Simulation summary

[r2SCAN+rVV10] AgGa₅S₈ (P-42m): modulus of rigidity (G) = 23 GPa, E = 59 GPa
[r²SCAN] Ni₇Pt (Fm-3m): modulus of rigidity (G) = 98 GPa, E = 255 GPa
[r2SCAN+rVV10] CoGa₂ (P4/mmm): modulus of rigidity (G) = 74 GPa, E = 190 GPa
[r²SCAN] Li6Ca2PbO6 (R-3): modulus of rigidity (G) = 61 GPa, E = 151 GPa